Crystal & Symmetry & System & Method & Result \\
\hline
(010) monoclinic Pd$_{2}$AsTe surface & No. 14 & film thickness 12.9 Å & HSE06 hybrid DFT & work function 5.10 eV \\
orthorhombic GeSeTe & No. 25 & isolated sheet, N = 2 layers & r²SCAN+rVV10 & density of states within about 0.2 eV of the Fermi level 0.287 states/eV per atom \\
Sc2Te3 & P-1 & As substituting for Te (site 1 of 6), 1 in 24 & r2SCAN meta-GGA & lattice constant a 7.114 Å; lattice constant b 7.147 Å; lattice constant c 13.82 Å; mean distance from the doped site to its 4 nearest neighbours 2.669 Å; change in volume per atom -1.389 % \\
Hf5Rh4Cu & P4/mmm & (110) surface, 9.2 Å film & HSE06 hybrid DFT & calculated band gap 0.00 eV \\